{"formula": "amorphous InGaZnO4 (a-InGaZnO4)", "case": "Zn atom (bonded to 4 O; 2.11 Å from the defect) at an O vacancy (charge +2; the missing O was bonded to 1 In, 1 Ga and 2 Zn; nearest metals Ga at 2.0 Å, Zn at 2.1 Å, Zn at 2.2 Å, In at 2.4 Å and Ga at 3.5 Å)", "xc": "DFT (r2SCAN)", "remark": "not checked against measurements; a learned potential made the glass; without the cell's charged background, about 0.2 eV higher per unit of positive charge; with the core hole its sign may differ", "initial-state contribution to the Zn 1s binding energy shift from the average over Zn atoms in the defect-free film [eV]": 0.09, "initial-state Zn 1s core-level binding energy shift relative to the same atom in the defect-free structure [eV]": 0.43}